{"compound": "Sm2O2S", "space_group": "P-3m1", "method": "r2SCAN", "me* (DOS) [m_0]": 1.0, "effective density of states in the conduction band at 300 K [cm⁻³]": 2.6e+19, "CB1–CB2 separation [eV]": 2.12, "effective hole mass [m_0]": 1.2, "density of states effective mass of holes [m_0]": 2.8, "effective density of states for holes at T = 300 K [cm⁻³]": 1.1e+20}
{"compound": "CaLaV2O6", "space_group": "Pm", "method": "r²SCAN+U", "me* (DOS) [m_0]": 2.8, "effective density of states in the conduction band at 300 K [cm⁻³]": 1.2e+20, "energy difference from the first conduction band to the next with the same spin [eV]": 0.10, "effective hole mass [m_0]": 3.1, "density of states effective mass of holes [m_0]": 4.7, "effective density of states for holes at T = 300 K [cm⁻³]": 2.5e+20}